Computed values

## a shorted capacitor of tetragonal (P4mm) PbTiO3 (001) on SrO-ended SrRuO3(001) and under SrO-ended SrVO3(001), 17 cation planes thick, ending in TiO2, cubic perovskite SrRuO3 and cubic perovskite SrVO3 strained to fit the film, abrupt single-domain model, polarized away from the top interface, at the interface that the polarization points away from
r2SCAN+rVV10 results
remark: not checked against measurements
out-of-plane separation Δz between the film's outermost cations and the electrode's terminating plane: 2.11 angstrom
buckling of the first electrode layer: 0.24 angstrom
net charge of the nearer electrode half by Bader partitioning, normalised to interface area: 2.74 e/nm²
avg. Bader charge, outermost film O: -1.29 e
maximum O–cation rumpling at the film's termination (positive for O outward): 0.27 angstrom

## a shorted capacitor of wurtzite Al0.86B0.14N (0001) between Rh(111) electrodes, 8 cation planes thick, ordered alloy with zigzag chains of the rarer cation, fcc Rh strained to fit the film, abrupt single-domain model, at the interface that the polarization points away from
r2SCAN+rVV10 results
remark: not checked against measurements
out-of-plane separation Δz between the film's outermost cations and the electrode's terminating plane: 2.56 angstrom
buckling of the first electrode layer: 0.24 angstrom
net charge of the nearer electrode half by Bader partitioning, normalised to interface area: 2.01 e/nm²
avg. Bader charge, outermost film N: -2.01 e
maximum N–cation rumpling at the film's termination (positive for N outward): 0.56 angstrom